First-principles data

C4 Cu1 Ga1 N4 (space group P-43m, no. 215) ([111] axis strained uniaxially by -0.75%) was studied in DFT-PBEsol, where its E_strained − E_unstrained equals 0.067 meV atom⁻¹ and its uniaxial stress (tension positive) equals -0.145 GPa.
Within DFT-r2SCAN, Ba2SSe (space group R-3m) (-2.4% uniaxial strain along [0001], other dimensions held) is found to have an E_strained − E_unstrained of 4.419 meV atom⁻¹ and a uniaxial stress (tension positive) of -1.581 GPa.
Within DFT-r2SCAN, rutile SnO2 (space group P42/mnm) (+1.5% biaxial strain in the (100) plane, other dimensions held) is found to have an E_strained − E_unstrained of 7.512 meV atom⁻¹ and a mean biaxial stress (tension positive) of 6.966 GPa.
Within rev-vdW-DF2, Cd1 F2 I2 Rb2 (space group I4/mmm, no. 139) (-1.5% isotropic strain within the (001) plane) is found to have an E_strained − E_unstrained of 2.720 meV atom⁻¹ and a mean biaxial stress (tension positive) of -1.050 GPa.
Within PBEsol+D3, chalcopyrite CdSiAs2 (space group I-42d) (+3% shear strain between [110] and [001]) is found to have an E_strained − E_unstrained of 2.982 meV atom⁻¹ and a shear component of the stress tensor of 1.378 GPa.
Cd3 Hg3 Se2 Te4 (space group Cm, no. 8) ([010] axis strained uniaxially by -1.2%) was studied in r2SCAN+rVV10, where its E_strained − E_unstrained equals 0.556 meV atom⁻¹ and its uniaxial stress (tension positive) equals -0.460 GPa.
magnesium orthovanadate (Mg3V2O8) (space group Cmce, no. 64) (+1% isotropic strain within the (100) plane) was studied in MACE-MPA-0 (machine-learned potential), where its E_strained − E_unstrained equals 1.656 meV atom⁻¹ and its mean biaxial stress (tension positive) equals 2.290 GPa.
Within DFT-r2SCAN, SC16 gallium arsenide ([001] axis strained uniaxially by +1%) is found to have an E_strained − E_unstrained of 0.733 meV atom⁻¹ and a uniaxial stress (tension positive) of 1.165 GPa.